Computed values

Crystal & System & Method & Remark & Initial-state adsorption energy Ead (negative for binding) [eV] & ΔE (separated reactants → separated products) [eV] & Energy of the adsorbed products relative to the separated reactants [eV] & Desorption energy of the gas-phase product [eV] \\
\hline
a-SiO2 (4.1 F/nm²) & etch step (*O)SiF3 + H2O(g) → *OH + SiF3(OH)(g) (H2O breaking the last Si-O back bond; once the site has reacted with 1 HF), at the Si that starts bonded to F at 1.56, F at 1.57, F at 1.57 and O at 1.61 Å, whose 1.61 Å bond breaks, 1.45 nm² cell & HSE06-D3(BJ)//r2SCAN+rVV10 with a CCSD(T) cluster correction & not checked against measurements; one patch of a glass that a learned potential made; one site of one small amorphous model; the surface is metastable, as it has a lower form & -0.27 & 0.16 & -0.48 & 0.64 \\